compound & system & theory & remark & E_seg, 9th → 1st (outermost) layer (negative if favorable) [eV] & E(layer 4, under a dimer row) − E(layer 9) [eV] \\
\hline
clean Si(001)-2×1, strained by −3.0% in its plane & neutral Te atom on Si's site, 2.22 nm² cell & RPBE//r²SCAN+rVV10 & r2SCAN+rVV10 missed its lab check; includes a rearrangement of the surface; may include the trapping of the dopant's carrier & -3.39 & -0.97 \\